First-principles data

* Pb2SnS2Te in P-3m1, (11-20) surface, 4.3 Å film: DFT-PBEsol valence band maximum below the vacuum level 4.8 eV
* LaIrZn11 in P-1, neutral O interstitial, 26-atom cell, from the pure elements: SevenNet-l3i5 (machine-learned potential) E_f -2.3 eV
* (001)-oriented FeNi₂ surface in Cmcm, 5.2 Å film: MACE-MPA-0 (machine-learned potential) γ_surf 2.4 J/m^2
* Y8BTe4S3 in R-3m, neutral Y vacancy (3-fold site), 32-atom cell, from the pure elements: DFT-r2SCAN E_f 1.4 eV